Formula  System  Functional  Remark  Shortest Al-Al internuclear distance in the cluster [angstrom]  Closest contact with a surface H atom [angstrom]  Q_Bader of the cluster [e]  Cluster net spin magnetic moment from Hirshfeld analysis [μB]  Binding energy of the cluster to the surface, relative to the free cluster in the same frozen geometry (positive if bound) [eV]
3-atom Al cluster on Ru(0001), with a full layer of H in fcc hollows  energetically preferred 3D or upright adsorption geometry  r2SCAN+rVV10  the heaped form may be barely stable, or a saddle  2.59  1.92  2.53  0.6  5.16